DFT results

Calculations on tetrakis(dimethylamido)hafnium adsorbed on a full inhibitor layer of butanethiol (bound by BuSH + OH* → C4H9S* + H2O; 3.0 per nm²) on hydroxylated m-ZrO<sub>2</sub>(-111) with 4.5 bridging OH/nm² (lateral cell area 1.33 nm², under 10 Pa of gas) with transition-state theory on optB88-vdW//r2SCAN+rVV10 (remark: not checked against measurements; with estimated vibrations) yield a common logarithm of the fraction of sites occupied by the intact molecule at equilibrium at 250 °C, disregarding reactions of -3.7.
Calculations on gaseous W(NtBu)2(NMe2)2 (name: bis(tert-butylimido)bis(dimethylamido)tungsten (BTBMW)) with ωB97M-V without VV10//ωB97X-D3(BJ) yield a permanent dipole moment (PDM) of 0.26 D.
Calculations on a vacancy of N next to a vacancy of Si in beta-Si3N4 (space group P63/m) (charge 0, spin 1/2, on the N site with 3 Si at a mean 1.73 Å, about Cs symmetry, nucleus: Si with 4 N at 1.62 to 1.78 Å, 3.39 Å from the atom with the most spin, mean of 2 alike) with r2SCAN on HSE06 geometries (remark: the isotropic part lacks core polarization) yield an isotropic part of the ²⁹Si hyperfine tensor of 4.89 MHz and a silicon-29 dipolar hyperfine coupling constant (A∥ − A<sub>iso</sub>)/2 of -0.36 MHz.
Calculations on the reaction CH3* + O* → CH2* + OH* on Rh(211) with harmonic transition-state theory on optB88-vdW//rev-vdW-DF2 (remark: the same calculation in rev-vdW-DF2 missed its lab check on barriers) yield a log₁₀(k<sub>1</sub>/s⁻¹), forward step, per site with θ = 1 for each adsorbed reactant, T = 200 °C of 0.7, a log₁₀(k<sub>1</sub>/s⁻¹), forward step, per site with θ = 1 for each adsorbed reactant, T = 300 °C of 2.7, a log₁₀(k<sub>1</sub>/s⁻¹), forward step, per site with θ = 1 for each adsorbed reactant, T = 400 °C of 4.1 and a log10 of the reverse rate constant in s⁻¹ at 300 °C, per site at unit coverages of 1.1.
Calculations on an O atom (bonded to 3 In and 1 Zn; 3.35 Å from the defect) (the higher in coupling of 2 such) at interstitial H (charge -1; as a hydroxyl; nearest metals Zn at 2.4 Å, Zn at 2.4 Å, Zn at 2.5 Å, In at 2.8 Å and In at 2.9 Å) in In-Ga-Zn oxide (amorphous, 3:1:2 metal atomic ratio) with DFT (r2SCAN) (remark: such values missed their lab check; a learned potential made the glass; metals trap two of the electrons, and in HSE06 such forms are almost never as stable as charge +1) yield an oxygen-17 quadrupolar coupling C_Q of 1.57 MHz and a η (EFG) of 0.76.
Calculations on a bilayer of H-MoSTe (S-Mo-Te from the bottom) on WSe2 in AbA AcA stacking (atomic planes listed from the bottom, A/B/C for anions, layers strained to share one in-plane unit cell) with HSE06-D3(BJ) on r2SCAN+rVV10 geometries (remark: not checked against measurements) yield a potential step (top vacuum minus bottom vacuum) of 1547.6 mV.
Calculations on a surface Al atom (bonded to 6 Ru and 3 Al, and to F of the adsorbate; 0.1 Å above the adsorbate-free surface's top heavy atom) beside adsorbed atomic F on bare RuAl(110) (coverage 1.00 per nm²) with r2SCAN on r2SCAN+rVV10 geometries yield a ground-state partial charge on Al from Bader analysis of 1.99 e and a final-state Bader charge of Al, including the core-hole charge of 0.83 e.
With PBE0-D3(BJ)//ωB97X-D3(BJ), we obtain for the formation of the B(NH<sub>2</sub>)⁺/NH<sub>2</sub>⁻ ion pair in electron collisions with free B(NH<sub>2</sub>)<sub>2</sub> molecules (remark: not checked against measurements) a reaction threshold energy from thermochemistry at 0 K of 12.40 eV.
With ωB97M-V//ωB97X-D3(BJ), we obtain for gas-phase ZnCl<sub>2</sub>(OH<sub>2</sub>) fragmentation yielding ZnCl<sub>2</sub> and H<sub>2</sub>O (remark: not checked against measurements) a bond dissociation energy at 0 K of 0.54 eV.
Calculations on rutile TiO2 with 1 Ba for Ti and 2 interstitial H in 16 formula units (lowest arrangement found, stress-free, space group P1, the ideal rutile cell's axes a ≤ b) with DFT (LDA) (remark: not checked against measurements; the rutile cell is partly reconstructed; the rutile cell can't hold a distortion that may lower it) yield an a-axis lattice constant of 4.563 Å, a cell length b of 4.723 Å, a lattice parameter c of 2.992 Å, a volume per f.u. of 32.20 Å^3 and a largest departure of a unit-cell angle from 90° of 2.7 °.
With DFT (r2SCAN), we obtain for Mn<sub>Ta</sub> in rock-salt tantalum monocarbide (space group Fm-3m, No. 225) (remark: not checked against measurements) a triply degenerate eigenvalue of the elastic dipole tensor (> 0 for dilatation of the crystal) of -2.0 eV.
With ωB97M(2) with measured sublimation enthalpies, we obtain for the reaction MoO2Cl2(g) + H2(g) → Mo(s) + O2(g) + 2 HCl(g) (remark: the same calculation in ωB97M-V missed its lab check) a reaction enthalpy ΔH at T = 298 K of 4.72 eV.